Simulation summary

Within r2SCAN meta-GGA, cubic calcium difluoride (Fm-3m) (CaF2-type, under uniaxial tensile stress along [111]) is found to have a volume strain ε_V in tension at ε = 1% of 0.4 %, a volume strain ε_V in tension at ε = 2.5% of 0.9 %, a volume strain ε_V in tension at ε = 5% of 1.8 %, a volume strain ε_V in tension at ε = 7.5% of 2.8 % and a volume strain ε_V in tension at ε = 10% of 3.9 %.

rhombohedral lithium metatantalate (R3c) (LiNbO3-type crystal, 1D strain normal to (11-20), transverse cell dimensions held constant) was studied in r2SCAN meta-GGA, where its volume strain ε_V in tension at ε = 1.2% equals 1.2 %, its volume strain ε_V in tension at ε = 3% equals 3.0 %, its volume strain ε_V in tension at ε = 6% equals 6.0 %, its volume strain ε_V in tension at ε = 7.5% equals 7.5 %, its volume strain ε_V in tension at ε = 8.1% equals 8.1 % and its volume strain ε_V in tension at ε = 9% equals 9.0 %.

trigonal silicon(IV) oxide (P3_121) (low-quartz structure, stretched by the same strain along both in-plane axes of (11-20), thickness free to change) was studied in r2SCAN meta-GGA, where its ΔV/V_0 at 6.5% biaxial strain equals 12.3 %, its ΔV/V_0 at 7% biaxial strain equals 12.8 %, its ΔV/V_0 at 8% biaxial strain equals 13.8 %, its ΔV/V_0 at 10% biaxial strain equals 15.7 %, its ΔV/V_0 at 12% biaxial strain equals 17.5 % and its ΔV/V_0 at 14% biaxial strain equals 19.1 %.

Within r2SCAN meta-GGA, GaAs (F-43m) (in uniaxial strain normal to (110), lateral lattice held) is found to have a volume strain ε_V in tension at ε = 1.2% of 1.2 %, a volume strain ε_V in tension at ε = 3% of 3.0 %, a volume strain ε_V in tension at ε = 6% of 6.0 %, a volume strain ε_V in tension at ε = 9% of 9.0 %, a volume strain ε_V in tension at ε = 12% of 12.0 % and a volume strain ε_V in tension at ε = 15% of 15.0 %.

Within r2SCAN meta-GGA, cubic rhodium aluminide (Pm-3m) (fully relaxed (112)[-1-11] shear deformation) is found to have a change in volume when sheared to 1.4% strain of 0.0 %, a change in volume when sheared to 3.5% strain of 0.1 %, a change in volume when sheared to 7% strain of 0.3 %, a change in volume when sheared to 10.5% strain of 0.6 %, a change in volume when sheared to 14% strain of 0.9 % and a change in volume when sheared to 17.5% strain of 1.2 %.

hexagonal aluminium nitride (P6_3mc) (B4 structure, biaxial tension with ε_xx = ε_yy and σ_zz = 0, z ⊥ (11-20)) was studied in r2SCAN meta-GGA, where its ΔV/V_0 at 0.8% biaxial strain equals 1.1 %, its ΔV/V_0 at 2% biaxial strain equals 3.0 %, its ΔV/V_0 at 4% biaxial strain equals 6.2 %, its ΔV/V_0 at 6% biaxial strain equals 9.7 %, its ΔV/V_0 at 8% biaxial strain equals 13.3 % and its ΔV/V_0 at 10% biaxial strain equals 17.1 %.

cubic aluminium (Fm-3m) (uniaxial deformation normal to the (100) planes, Poisson effect suppressed) was studied in r2SCAN meta-GGA, where its volume strain ε_V in tension at ε = 18% equals 18.0 % and its volume strain ε_V in tension at ε = 21% equals 21.0 %.

Ordered Se-for-Si substitution (1 per 16 Si sites) in elemental silicon (Fd-3m) (charge-neutral Si15Se cell with F-43m symmetry, sheared on the (111) plane in the [11-2] direction, remaining stresses relaxed to zero) was studied in r2SCAN meta-GGA, where its change in volume when sheared to 1.4% strain equals 0.0 %, its change in volume when sheared to 3.5% strain equals 0.0 %, its change in volume when sheared to 7% strain equals -0.2 %, its change in volume when sheared to 10.5% strain equals -0.4 %, its change in volume when sheared to 14% strain equals -0.7 % and its change in volume when sheared to 17.5% strain equals -1.1 %.

cubic molybdenum (Im-3m) (under uniaxial tension along [221], all other stress components relaxed) was studied in r2SCAN meta-GGA, where its volume strain ε_V in tension at ε = 15% equals 5.7 %, its volume strain ε_V in tension at ε = 17.5% equals 6.9 % and its volume strain ε_V in tension at ε = 20% equals 7.9 %.

cubic nickel monoaluminide (Pm-3m) (biaxial tension, ε_xx = ε_yy, σ_zz = 0, z ⊥ (100)) was studied in r2SCAN meta-GGA (remark: past the first instability in r2SCAN), where its ΔV/V_0 at 20% biaxial strain equals 29.0 %, its ΔV/V_0 at 22% biaxial strain equals 32.7 %, its ΔV/V_0 at 24% biaxial strain equals 36.6 %, its ΔV/V_0 at 26% biaxial strain equals 40.5 % and its ΔV/V_0 at 28% biaxial strain equals 44.4 %.

Within r2SCAN meta-GGA, BAs (F-43m) (in shear on (111) along [11-2], other stresses relaxed) is found to have a change in volume when sheared to 1.4% strain of 0.0 %, a change in volume when sheared to 3.5% strain of 0.0 %, a change in volume when sheared to 7% strain of 0.0 %, a change in volume when sheared to 10.5% strain of 0.1 %, a change in volume when sheared to 14% strain of 0.1 % and a change in volume when sheared to 17.5% strain of 0.0 %.

Within r2SCAN meta-GGA, hexagonal gallium mononitride (P6_3mc) (wurtzite-type, uniaxial tensile stress ∥ [0001] added to a fixed isotropic tension of 2 GPa, cell otherwise relaxed, stress and strain taken from the prestressed state) is found to have a volume strain ε_V in tension at ε = 1% of 0.6 %, a volume strain ε_V in tension at ε = 2.5% of 1.7 %, a volume strain ε_V in tension at ε = 5% of 3.4 %, a volume strain ε_V in tension at ε = 7.5% of 5.4 %, a volume strain ε_V in tension at ε = 10% of 7.5 % and a volume strain ε_V in tension at ε = 12.5% of 9.9 %.